We ran HSE06 on r2SCAN geometries on an O atom (bonded to 1 In and 2 Ga; to 2 Ga and 1 Zn without the defect; 3.03 Å from the defect) at interstitial H (charge +1; as a hydroxyl; nearest metals Ga at 2.5 Å, Zn at 2.5 Å, Zn at 2.6 Å, In at 2.8 Å and Ga at 3.0 Å) in amorphous indium gallium zinc oxide with an atomic ratio of In:Ga:Zn = 1:2:1 (remark: such values missed their lab check; a learned potential made the glass) and found that its C_Q (e²qQ/h) of ¹⁷O is 6.09 MHz.
We ran r2SCAN+rVV10//rev-vdW-DF2 on Co(iPr-amd)2 adsorbed on Si-terminated CoSi2(111) precovered with 2.0 N(CH3)2 per nm² (1.49 nm² cell, iPr-amd: N,N'-diisopropylacetamidinate) (remark: the same calculation in rev-vdW-DF2 missed its lab check on clean surfaces; may be bound too weakly, as this method favours another spin; it binds differently on the clean surface) and found that its change in adsorption energy relative to the clean surface (positive = weaker binding) is 1.74 eV.
When an O atom (bonded to 2 Ga at 1.83 to 1.89 Å) in amorphous indium gallium zinc oxide with an atomic ratio of In:Ga:Zn = 2:3:1 (quenched sample no. 7, free of defects) is calculated with r2SCAN meta-GGA (remark: such values missed their lab check; a learned potential made the glass), the C_Q (e²qQ/h) of ¹⁷O is -4.61 MHz and the quadrupolar asymmetry parameter η_Q is 0.69.
When cyclo[CCCH2CH2CCH(O)CH2CH2]* → cyclo[CCCH2CH2CH(O)CCH2CH]* + H* on Ir(100) is calculated with rev-vdW-DF2, the TS C···H distance (bond cleavage) is 1.49 Å, the magnitude of the TS imaginary frequency with the slab atoms held fixed is 829 1/cm, the Q_ads^TS (Bader, net) is -0.88 e and the ZPVE correction to the forward barrier height is -0.17 eV.
When the reactant complex of the gas-phase protolysis W(OH)F5 + H2O → W(OH)2F4 + HF (singlet) is calculated with ωB97M-V//ωB97X-D3(BJ) (remark: not checked against measurements), the enthalpy at 298 K with respect to the infinitely separated reactants is -44.3 kJ mol⁻¹.
When atomic I on Si-terminated tetragonal MoSi2(112) with 1.8 C6H6 per nm² preadsorbed (slab area 1.65 × 10⁻¹⁴ cm² per cell) is calculated with rev-vdW-DF2 (remark: this method missed its lab check on clean surfaces; an adsorbed state may be short-lived), the surface binding energy of the adsorbate, E_b (negative if bound) is -2.62 eV.
We ran harmonic transition-state theory on RPBE//rev-vdW-DF2 on the reaction Hf(CH3O)(MeCp)2(CH3)* → Hf(cyclo[C(CH2)CHCHCHCH])(CH3O)(MeCp)(CH3)* + H* on Si-terminated HfSi(210) (axes b < c < a) (remark: an adsorbate's ring lies on the surface, and has nearly left its metal) and found that its log10 of the reverse reaction rate per site in s⁻¹ at unit coverages and 300 °C is 5.2.
We ran r2SCAN meta-GGA on an O atom (bonded to 3 In; 3.23 Å from the defect) at an O vacancy with one H 2.4 Å away (charge -1; as H on metal; the missing O was bonded to 2 In, 1 Ga and 1 Zn; the metals nearest to the vacant site are In at 1.5 Å, In at 1.8 Å, Zn at 2.6 Å, Ga at 2.9 Å and Zn at 3.7 Å) in amorphous In-Ga-Zn oxide (In:Ga:Zn = 5:1:3) (remark: such values missed their lab check; a learned potential made the glass; it may ionize in a larger cell; metals trap two of the electrons, and in HSE06 such forms are almost never as stable as charge +1) and found that its C_Q (e²qQ/h) of ¹⁷O is 4.99 MHz and its quadrupolar asymmetry parameter η_Q is 0.27.